Simulation summary

PBEsol run on Mo6C5 (C2/m), constrained to the Nb6C5 lattice finished: near-Fermi-level density of states (DOS, window half-width ≈ 0.4 eV) = 0.620 states/eV per atom, G_Hill = 79.37 GPa, E_Hill = 201.3 GPa, ν (Hill average) = 0.268, v_L (polycrystal) = 5.587 km/s, v_t (polycrystal) = 3.144 km/s
HSE06 run on Co6WTa5 (Immm) (remark: doubtful: a missing or small moment may come from starting with too little spin, or none) finished: near-Fermi-level density of states (DOS, window half-width ≈ 0.4 eV) = 0.658 states/eV per atom
TPSS run on Ga10N8AsP (C222) finished: near-Fermi-level density of states (DOS, window half-width ≈ 0.4 eV) = 0.062 states/eV per atom
r2SCAN run on CaUSi4 (I-4m2) finished: near-Fermi-level density of states (DOS, window half-width ≈ 0.4 eV) = 0.698 states/eV per atom, spin polarization P close to the Fermi level = 26.48 %, highest spin moment of any atom = 2.106 μ_B
PBEsol run on Pt2VTa5 (P-4m2), antiferromagnetic order between adjacent (100) planes finished: near-Fermi-level density of states (DOS, window half-width ≈ 0.4 eV) = 1.053 states/eV per atom, highest spin moment of any atom = 0.000 μ_B, total energy referenced to the ferromagnetically initialised calculation = 12.98 meV per V atom
r2SCAN run on AlFe14Ge (Cmmm) finished: near-Fermi-level density of states (DOS, window half-width ≈ 0.4 eV) = 0.619 states/eV per atom, spin polarization P close to the Fermi level = -40.72 %, highest spin moment of any atom = 2.854 μ_B
revTPSS run on Ti3HfSe8 (C2/m), under 1 GPa finished: near-Fermi-level density of states (DOS, window half-width ≈ 0.4 eV) = 0.260 states/eV per atom
r2SCAN run on PbZr5C3Ge3 (P3m1) finished: near-Fermi-level density of states (DOS, window half-width ≈ 0.4 eV) = 0.507 states/eV per atom
HSE06 run on Ga8Ni3CoCa4 (Cm), constrained to the Ba4CoNi3Ga8 lattice finished: near-Fermi-level density of states (DOS, window half-width ≈ 0.4 eV) = 0.465 states/eV per atom
OFR2 run on Os3WP6Sb2 (Cm), constrained to the WMo3P6Sb2 lattice finished: near-Fermi-level density of states (DOS, window half-width ≈ 0.4 eV) = 0.467 states/eV per atom
r2SCAN run on Mn4WV (P-3m1), constrained to the NbWMn4 lattice finished: near-Fermi-level density of states (DOS, window half-width ≈ 0.4 eV) = 1.399 states/eV per atom, G_Hill = 80.69 GPa, E_Hill = 217.0 GPa, elastic stiffness constant C11 = 352.4 GPa, elastic stiffness constant C12 = 189.4 GPa, elastic stiffness constant C13 = 159.1 GPa
PBEsol run on Cu3Mo4O12 (Im-3) finished: near-Fermi-level density of states (DOS, window half-width ≈ 0.4 eV) = 0.317 states/eV per atom
PBEsol run on Co2Ru2MoNb (Cm), biaxially strained by -1.5% in the (001) plane finished: near-Fermi-level density of states (DOS, window half-width ≈ 0.4 eV) = 1.037 states/eV per atom, strain-induced change in total energy = 9.592 meV per atom, average in-plane normal stress (+ tensile, − compressive) = -7.674 GPa
LDA run on Ru7W6 (R-3m) finished: near-Fermi-level density of states (DOS, window half-width ≈ 0.4 eV) = 1.001 states/eV per atom
PBEsol run on FeSb2O6 (P-31m), P-31m ordered phase, 67% dissimilar pairs finished: near-Fermi-level density of states (DOS, window half-width ≈ 0.4 eV) = 0.366 states/eV per atom, spin polarization P close to the Fermi level = -94.92 %, highest spin moment of any atom = 3.667 μ_B
HSE06+D3(BJ) run on As10Te3 (R-3m), under 6 GPa (remark: doubtful) finished: near-Fermi-level density of states (DOS, window half-width ≈ 0.4 eV) = 0.161 states/eV per atom
LDA run on CrScO4 (I4_1/amd), ISPIN = 1 finished: near-Fermi-level density of states (DOS, window half-width ≈ 0.4 eV) = 0.767 states/eV per atom
vdW-DF2 run on Mo4VNb (P2_1/m) finished: near-Fermi-level density of states (DOS, window half-width ≈ 0.4 eV) = 0.589 states/eV per atom
r2SCAN run on PtCoBa2N (P4/mmm), under 2 GPa finished: near-Fermi-level density of states (DOS, window half-width ≈ 0.4 eV) = 0.327 states/eV per atom, highest spin moment of any atom = 1.418 μ_B
r2SCAN+D3(BJ) run on AlGa2N2Sb (P6_3mc), under 1.5 GPa (remark: doubtful) finished: near-Fermi-level density of states (DOS, window half-width ≈ 0.4 eV) = 0.178 states/eV per atom
HSE12s run on Ti2Nb6C4AsP3 (Cm) finished: near-Fermi-level density of states (DOS, window half-width ≈ 0.4 eV) = 0.247 states/eV per atom
SG4 run on In6Sn6P2N (C2/m) finished: near-Fermi-level density of states (DOS, window half-width ≈ 0.4 eV) = 0.410 states/eV per atom
PBEsol run on Pt8Co2Mn (C2/m) finished: near-Fermi-level density of states (DOS, window half-width ≈ 0.4 eV) = 1.148 states/eV per atom, spin polarization P close to the Fermi level = -16.41 %, highest spin moment of any atom = 3.537 μ_B
r2SCAN run on CoPt2Ni3Si6 (P4mm), +1% uniaxial strain along [110], other dimensions held finished: near-Fermi-level density of states (DOS, window half-width ≈ 0.4 eV) = 0.255 states/eV per atom, strain-induced change in total energy = 1.194 meV per atom, σ_uniaxial (tensile > 0) = 3.133 GPa
rev-vdW-DF2 run on ZrW3S7Te (P3m1), biaxially strained by -0.8% in the (0001) plane finished: near-Fermi-level density of states (DOS, window half-width ≈ 0.4 eV) = 0.163 states/eV per atom, strain-induced change in total energy = 2.026 meV per atom, average in-plane normal stress (+ tensile, − compressive) = -1.969 GPa
r2SCAN run on AgCuLa2Ca2O8 (Amm2) finished: near-Fermi-level density of states (DOS, window half-width ≈ 0.4 eV) = 0.218 states/eV per atom
r2SCAN run on Cd7S5SeTe (R3m) finished: near-Fermi-level density of states (DOS, window half-width ≈ 0.4 eV) = 0.092 states/eV per atom
r2SCAN+rVV10 run on SnNi10SiSe4 (Cmmm), uniaxially strained by -2.4% along [001], zero transverse strain finished: near-Fermi-level density of states (DOS, window half-width ≈ 0.4 eV) = 0.556 states/eV per atom, strain-induced change in total energy = 4.458 meV per atom, σ_uniaxial (tensile > 0) = -4.314 GPa
MS-PBEl run on Sr4Al2C (I41/amd), on the lattice of Sr4In2C finished: near-Fermi-level density of states (DOS, window half-width ≈ 0.4 eV) = 0.866 states/eV per atom
r2SCAN run on MgLi3Ir8Ge4 (I4/mmm) finished: near-Fermi-level density of states (DOS, window half-width ≈ 0.4 eV) = 0.209 states/eV per atom
HSE06 run on Ta4V2C3N3 (P3m1), constrained to the V2W4C3N3 lattice finished: near-Fermi-level density of states (DOS, window half-width ≈ 0.4 eV) = 0.420 states/eV per atom
r2SCAN run on CrV2MoN4 (P-3m1), P-3m1 order with 18% unlike pairs finished: near-Fermi-level density of states (DOS, window half-width ≈ 0.4 eV) = 0.367 states/eV per atom, relative energy taking the P3m1 atomic ordering with 9% unlike-species pairs as zero = -53.01 meV per atom